crystal  case  method  remark  spin-up minus spin-down s-electron count in the atomic PAW sphere [electrons]  p spin population ρp inside the atom's PAW sphere [electrons]  d-orbital spin population in the atom's PAW sphere [electrons]
low-density a-InGaZnO4 model with ρ = 5.24 g·cm⁻³  Zn atom (neighbours O at 1.93, 1.94 and 2.06 Å; nearest metal Zn at 2.86 Å; 1.97 Å from the defect) at an O vacancy (charge +1; the missing O was bonded to 1 Ga and 2 Zn; nearest metals Ga at 1.8 Å, Zn at 2.0 Å, Zn at 2.2 Å, Zn at 3.0 Å and Ga at 3.6 Å)  DFT-r2SCAN  a learned potential made the glass; this form is never the stable one in HSE06  0.029  0.030  0.007